orthorhombic Ni3Tm2Si5 in Ibam, no. 72 | r2SCAN | Tm 5d partial density of states at the Fermi level per eV per Tm atom: 0.28 | Ni 3d partial density of states at the Fermi level per eV per Ni atom: 0.25 | Si 3p partial density of states at the Fermi level per eV per Si atom: 0.17
trigonal Al6GaCu10 in P-31m, no. 162 | r2SCAN | Cu 3d partial density of states at the Fermi level per eV per Cu atom: 0.058 | Ga 4s partial density of states at the Fermi level per eV per Ga atom: 0.049 | Ga 4p partial density of states at the Fermi level per eV per Ga atom: 0.19 | Al 3p partial density of states at the Fermi level per eV per Al atom: 0.25
Pd4PtAg3 in C2/m | r2SCAN | Pd 4d partial density of states at the Fermi level per eV per Pd atom: 1.35 | Pt 5d partial density of states at the Fermi level per eV per Pt atom: 1.55 | Ag 4d partial density of states at the Fermi level per eV per Ag atom: 0.11
hexagonal Sn3Sc10Te3 in P-62m, no. 189 | r2SCAN | Sc 3d partial density of states at the Fermi level per eV per Sc atom: 0.71 | Sn 5s partial density of states at the Fermi level per eV per Sn atom: 0.003 | Sn 5p partial density of states at the Fermi level per eV per Sn atom: 0.073 | Te 5s partial density of states at the Fermi level per eV per Te atom: 0.010 | Te 5p partial density of states at the Fermi level per eV per Te atom: 0.044